Computed values

Pa2CrO8 (space group P-1, No. 2); DFT (r2SCAN); computed band gap 2.40 eV